Formula & Space group & Method & Result \\
\hline
orthorhombic Sc$_{4}$CuC$_{2}$ & #63 & r2SCAN & average net Bader charge per Sc atom 1.57 e; average net Bader charge per Cu atom -1.76 e; average net Bader charge per C atom -2.25 e \\
orthorhombic NbMo$_{2}$Si$_{6}$ & #21 & r2SCAN & lightness (L*) 77; CIELAB red-green coordinate a* 0.00; yellowness (b*) 1; CIELAB chroma C* 1 \\